Simulation summary

HSE06 hybrid DFT run on Rb₂SnCd₂Te₄ (rubidium tin cadmium telluride) (C2/m), in the unit cell of Rb₂SnZn₂Te₄ finished: theoretical bandgap energy = 1.5 eV
GGA-PBEsol run on AuIn₂Pd₂Sb (gold indium palladium antimonide) (R-3m) finished: theoretical bandgap energy = 0.0 eV
r2SCAN meta-GGA run on In3Al3P5As (Cm), on the lattice of In3Al3P5Sb finished: theoretical bandgap energy = 1.7 eV
TM run on ZnHg2SSe2 (Cmc21), on the lattice of CdHg2SSe2 finished: theoretical bandgap energy = 0.0 eV
PBEsol+SOC run on YScO₂ (yttrium scandium oxide) (R-3m), under an applied pressure of 12 GPa finished: theoretical bandgap energy = 0.0 eV
HSE06 hybrid DFT run on Sn₂Ge₃S₂Te₃ (Cm), uniaxial [100] strain of +0.5% finished: theoretical bandgap energy = 0.7 eV
HSE06 hybrid DFT run on HfSi₃CGe₃ (R3m) finished: theoretical bandgap energy = 0.4 eV
HSE06 hybrid DFT run on CaMg₃O₄ (calcium magnesium oxide) (Cmmm) finished: theoretical bandgap energy = 5.8 eV
MN12-L run on CdAlAsSe (R3m), -3% biaxial strain in the (0001) plane finished: theoretical bandgap energy = 1.6 eV
rev-vdW-DF2 run on IrO₂ (iridium oxide) (P4₂/mnm), under biaxial strain of -1.2% in the (110) plane finished: theoretical bandgap energy = 0.0 eV; vs lab value: unstrained IrO2 (rutile, P42/mnm): band gap 0 eV (metallic, no gap)
HSE06 hybrid DFT run on Mg4ZnS2Se3 (Imm2), -0.75% biaxial strain in the (001) plane finished: theoretical bandgap energy = 3.6 eV
r2SCAN meta-GGA run on intermetallic RhCu (P4mm) finished: theoretical bandgap energy = 0.0 eV
PBE0 run on AgInS₂ (silver indium sulfide) (C2/m) finished: theoretical bandgap energy = 2.6 eV; vs lab value: AgInS2 (chalcopyrite, I-42d): band gap 1.87 eV (direct)
DSH run on ScInAl₂N₄ (scandium indium aluminum nitride) (P-4m2), (100) plane strained biaxially by +2.4%, remaining dimensions unchanged finished: theoretical bandgap energy = 3.0 eV
HSE06 hybrid DFT run on B2 VRu (Pm-3m), +3% biaxial strain in the (110) plane, other dimensions held finished: theoretical bandgap energy = 0.0 eV; vs lab value: unstrained VRu (CsCl type, Pm-3m): band gap 0 eV (a metal, no gap)
GGA-PBEsol run on Zn₄InGaO₇ (zinc indium gallium oxide) (P6₃/mmc), uniaxial [1-100] strain of +1% finished: theoretical bandgap energy = 1.0 eV; vs lab value: Zn4InGaO7 (amorphous): optical gap 2.85 eV (298 K, nominal target composition, film Zn content differs, Tauc plot)
RS-DDH run on InAl2N3 (P-3m1), at 9 GPa finished: theoretical bandgap energy = 4.2 eV
HISS+SOC run on MgW₂Si₂ (magnesium tungsten silicide) (P4/mbm) finished: theoretical bandgap energy = 0.0 eV
GW (G₀W₀@HSE06) run on AgAlO₂ (silver aluminum oxide) (I-42d) finished: theoretical bandgap energy = 3.1 eV; vs lab value: AgAlO2 (β, cristobalite type): band gap 2.83 eV
r2SCAN meta-GGA run on Ga₂BP₃ (Cmc2₁), uniaxial [010] strain of -0.75% finished: theoretical bandgap energy = 1.4 eV
r2SCAN meta-GGA run on Ni₃AgN (nickel silver nitride) (Pm-3m), under biaxial strain of +1.5% in the (001) plane finished: theoretical bandgap energy = 0.0 eV
HSE06 hybrid DFT run on Li₂InGaSe₄ (lithium indium gallium selenide) (I-4) finished: theoretical bandgap energy = 2.9 eV
r2SCAN+SOC run on Mg2CdHg4Se7 (R3m) (remark: doubtful: the gap is so narrow that the bands may be crossed or inverted) finished: theoretical bandgap energy = 0.0 eV
r2SCAN meta-GGA run on AgSbSe (C2/m) finished: theoretical bandgap energy = 0.0 eV